First-principles data

| Formula | Symmetry | System | Method | Electron affinity [eV] |
|---|---|---|---|---|
| AgMo3O6(PO4)2 | P21/m | (10-1) surface, ending in Ag (out of AgMo) over 2 O, Mo, O, O, O, O, Mo (out of AgMo) and P, from the bulk band edges | r²SCAN+U | 4.69 |
| scheelite-type HfGeO$_4$ | - | (110) slab, top layer O, then O and HfGe, from the bulk band edges | r²SCAN | 2.91 |
| KF·2H$_2$O | Pmc2$_1$ | (010) slab, top layer FH$_2$, then H, from the bulk band edges | r²SCAN+rVV10 | 0.31 |
| La3SiN4F | Pnma | (100) surface, ending in NF over 2 La, from the bulk band edges | HSE06 | 1.46 |
| cubic WMnSrBaO₆(111) surface | F4̄3m | terminated by a half layer of Mn, with BaO₃ beneath, from the bulk band edges | HSE06 | 0.72 |
| CoInTiS3 | P21/m | (10-2) surface, ending in S (out of TiS) over Ti (out of TiS) and InS, from the bulk band edges | r²SCAN | 4.57 |
| NaBr·2H$_2$O | P2$_1$/c | (001) slab, top layer Na, then H, from the bulk band edges | r²SCAN+rVV10 | 2.31 |
| CaAg$_2$C$_2$O$_6$ | R$\bar{3}$ | (0001) slab, top layer Ag, then CO$_3$, from the bulk band edges | HSE06 | 3.42 |
| Bi12GeO20 | I23 | (100) surface, ending in half a plane of O over 2 O, from the bulk band edges | HSE06 | 1.80 |
| BaGeF6 | R-3 | (14-50) surface, ending in F (out of BaGeF2) over half a plane of F, half a plane of F, BaGeF (out of BaGeF2) and 2 F, from the bulk band edges | r²SCAN | 2.55 |
| Mn$_4$Sr$_7$O$_{12}$ | P2$_1$/c | (011) slab, top layer a half-occupied layer of O, then O, from the bulk band edges | r²SCAN+U | 1.54 |
| CsN$_3$O$_4$ | Pca2$_1$ | (010) slab, top layer O, then O and O, from the bulk band edges | r²SCAN | 3.71 |
| Ti$_2$Ba$_3$O$_7$ | I4/mmm | (100) slab, top layer Ti2Ba3O7, then Ti2Ba3O7, from the bulk band edges | r²SCAN | 2.31 |
| CuGd$_2$RbS$_4$ | Cmcm | (130) slab, top layer a half-occupied layer of Cu, then Rb, from the bulk band edges | HSE06 | 2.83 |
| CdSr$_2$As$_2$ | Cmc2$_1$ | (100) slab, top layer CdSr2As2, then CdSr2As2, from the bulk band edges | HSE06 | 2.85 |
| ZnCu$_2$SiTe$_2$Se$_2$ | C2 | (001) slab, top layer a half-occupied layer of Zn, then Te, from the bulk band edges | r²SCAN | 4.20 |
| Bi$_2$LaBaS$_6$ | P2$_1$/c | (010) slab, top layer 2 S, then LaBi, from the bulk band edges | r²SCAN+rVV10 | 4.08 |
| MgBa$_3$GeN$_4$ | Pnna | (011) slab, top layer Ba, then MgN$_2$, from the bulk band edges | HSE06 | 0.27 |
| MoYB$_4$ | Pbam | (100) slab, top layer B (out of YMoB), then B, YMo (out of YMoB), B, B, B, B, YMoB, B, B, YMoB and B, from the bulk band edges | HSE06 | 4.12 |
| CaGeSiO$_5$ | C2/c | (011) slab, top layer O, then 2 O and CaO, from the bulk band edges | r²SCAN | 2.74 |
| LaSeF | P63/mmc | (10-11) surface, ending in half a plane of Se over F, from the bulk band edges | HSE06 | 3.79 |
| Al$_3$Fe | P4$_2$/mnm | (001) slab, top layer Al, then FeAl, from the bulk band edges | HSE06 | 3.08 |
| rock-salt CsH | Fm-3m | (110) surface, ending in CsH over CsH, from the bulk band edges | HSE06 | 0.61 |
| CaYCuS3 | Cmcm | (001) surface, ending in half a plane of CaCuS over S, from the bulk band edges | r²SCAN | 3.48 |
| Ga$_2$CuAgSe$_4$ | I$\bar{4}$ | (110) slab, top layer AgGaSe$_2$, then Se, from the bulk band edges | r²SCAN | 4.70 |
| NbK$_3$S$_4$ | Pnma | (011) slab, top layer S, then KS, from the bulk band edges | HSE06 | 2.63 |
| Bi2Cu2O2TeS | P4mm | (100) surface, ending in BiCuOS over BiCuOTe, from the bulk band edges | HSE06 | 3.74 |
| Y$_2$BaSi$_2$O$_7$F$_2$ | P$\bar{1}$ | (10$\bar{3}$) slab, top layer a half-occupied layer of O, then a half-occupied layer of O and F, from the bulk band edges | HSE06 | 1.20 |
| BaSn(PO4)2 | C2/m | (001) surface, ending in half a plane of Ba over O, from the bulk band edges | r²SCAN | -0.38 |
| MnZnAg$_2$O$_4$ | P2/m | (11$\bar{1}$) slab, top layer O, then O and Ag$_2$ZnMn, from the bulk band edges | HSE06 | 4.31 |
| C$_{13}$H$_{10}$CdFNO$_5$ | P$\bar{1}$ | (011) slab, top layer O, then 2 H, from the bulk band edges | HSE06 | 2.98 |
| MoBaF$_6$ | P$\bar{1}$ | (10$\bar{1}$) slab, top layer F, then F, F and BaMo, from the bulk band edges | r²SCAN+U | 5.09 |